DFT results

At the HSE06 level, rhombohedral Ba3CeRuO6 (space group R-3c) shows a theoretical Eg^dir of 1.83 eV. At the r²SCAN+U level, tetragonal Fe3O4 (space group P41) shows a theoretical Eg^dir of 1.11 eV. At the HSE06 level, CuN3 (space group I41/amd) shows a theoretical Eg^dir of 2.04 eV. Experimentally, CuN3 (I41/a) has a band gap of 4.17 eV. According to HSE06, rhombohedral ScTi4Ni4CuSn5 (space group R3m) has a theoretical Eg^dir of 1.11 eV, a density ρ of 7.12 g/cm^3 and a decomposition energy (negative if stable) of 19 meV atom⁻¹.